First-principles data

Crystal  Space group  Case  Functional  Remark  Result
hexagonal GeSb₂Te₄  -  -  optB86b-vdW  -  calculated least direct gap 0.26 eV
SrCa2WO6  R3  compare: mixture  LDA  -  volume in LDA 12.96 Å³ per atom; formation energy in LDA -3.147 eV per atom
AgLi₂O₂  C2/m  -  r²SCAN  -  largest atomic moment 0.39 μB
NiPI₇  P6₃  -  r²SCAN  -  volume 44.3 Å³ per atom
PdLaSb  P6₃mc  -  r²SCAN  -  magnetic moment 0.00 μB per atom
LiLaPtPb  F-43m  -  PBE  -  formation energy -0.70 eV per atom
MnCrSe2Br  Pnma  -  r2SCAN+rVV10  the magnetic order is undecided  largest atomic moment 4.37 μB; magnetisation 0.84 T; lead of parallel spins over the best other order 1 meV per magnetic atom
BaSrPb  Pnma  -  HSE06 with spin-orbit coupling  -  calculated band gap 0.32 eV
K2Ni3Te4  R-3m  -  PBE  -  density 4.62 g/cm³; energy above competing phases 31 meV/atom; cohesive energy 3.29 eV/atom
AlSc₂C₂Cl  R3m  -  r2SCAN+rVV10  -  formation energy -1.06 eV per atom
CrRb₂F₄  Cmce  -  r2SCAN+U  the magnetic order is undecided  magnetic moment 0.57 μB per atom
RhLaSi  P2₁3  -  r²SCAN  -  volume 21.8 Å³ per atom